formula, symmetry, system, functional, E_form [eV atom⁻¹]
ZnTe₁₋ₓSeₓ (x = 0.511), F-43m, random mixed crystal, r2SCAN+rVV10, -0.67
(FeₓNi₁₋ₓ)₂MnAl (x = 0.75), I4/mmm, random mixed crystal, DFT-r2SCAN, -0.18
ZnₓNi₁₋ₓCr₂O₄ (x = 0.5), Fd-3m, random mixed crystal, r2SCAN+U, -2.14
Rh₇Bi₄S₄, C2/m, -, DFT-r2SCAN, -0.40
Sr(VO)₂(PO₄)₂, Fdd2, -, r2SCAN+U, -2.73
SrZrₓRu₁₋ₓO₃ (x = 0.5), Pnma, random mixed crystal, DFT-r2SCAN, -2.82
Mn0.5Ga0.5Pd2, Pnma, random alloy, DFT-r2SCAN, -0.53
CdSn(As₁₋ₓPₓ)₂ (x = 0.375), I-42d, random mixed crystal, r2SCAN+rVV10, -0.17
ScPSe₃S, P-1, -, r2SCAN+rVV10, -0.92
Cu₂Hg₀.₂₅Co₀.₇₅SnS₄, I-42m, random mixed crystal, DFT-r2SCAN, -0.44
Co₂Mn₀.₇₅Ti₀.₂₅Sn, Fm-3m, random mixed crystal, DFT-r2SCAN, -0.19
Ni₂FeSe₆, C2/m, -, r2SCAN+rVV10, -0.30